Computed values

Within HSE06 on r2SCAN geometries, Zn on Ga's site at the As core of the perfect 60° dislocation in GaAs in F-43m (Burgers vector 1/2⟨110⟩, line along ⟨110⟩, glide plane (111), core structure: glide set, with a 5/7 ring and a single period, one defect per 16.0 Å of line) (remark: not checked against measurements) is found to have a most stable charge state (at the core, Fermi level at mid-gap) of -1 e and a most stable charge state (in the bulk, Fermi level at mid-gap) of -1 e.
Within HSE06 on r2SCAN geometries, interstitial B at the C-core 90° Lomer dislocation in SiC (silicon carbide) in #216 (Burgers vector 1/2⟨110⟩, line along ⟨110⟩, glide plane (001), core structure: 5/7 ring, one defect per 12.3 Å of line) (remark: not checked against measurements; the crystal between the cell's cores is strongly sheared) is found to have a most stable charge state (at the core, Fermi level at mid-gap) of 1 e, a most stable charge state (in the bulk, Fermi level at mid-gap) of 3 e, a transition level above the bulk valence band (+3/+2, in the bulk) of 1.39 eV and a transition level above the bulk valence band (+2/+1, in the bulk) of 1.58 eV.